Formula  Symmetry  System  Theory  Result
Gd0.25Sc0.75AlO3  Pnma  random mixed crystal  HSE06  theoretical band gap 6.53 eV
Al(IO3)3(10-10) surface  P6_3  O-terminated, with O, I and O beneath, from the bulk band edges  HSE06  ionization potential 9.39 eV